Calculated properties

Calculations on Ti2CuAl (space group P4/mmm) with DFT (r2SCAN) yield a heat of formation of -0.27 eV/atom.
With DFT (PBEsol), we obtain for CsRb2Cl3 (space group P-3m1) a heat of formation of -1.95 eV/atom.
Calculations on HfZrCSi (space group P4/mmm, tetragonal) with DFT (PBEsol) yield a heat of formation of -0.44 eV/atom.
With revPBE, we obtain for MgCdSe₂ (space group R3̄m, rhombohedral) a heat of formation of -0.87 eV/atom.
With PET-OMAD-S (machine-learned potential), we obtain for tin triphosphide (space group R3̄m, rhombohedral) a heat of formation of -0.06 eV/atom.
With DFT (LDA), we obtain for ZrNi₂Si₂ (space group I4/mmm, tetragonal) a heat of formation of -0.91 eV/atom.
Calculations on CaCu5-type LaCu₅ (space group P6/mmm, hexagonal) with LDA+SOC (remark: doubtful: it includes the strain energy of another functional's geometry) yield a heat of formation of -0.12 eV/atom. As measured, it has a formation enthalpy of -75.7 kJ/mol (298 K).
Calculations on SrCaZnN₂ (space group Cmcm, orthorhombic) with DFT (PBEsol) yield a heat of formation of -0.71 eV/atom.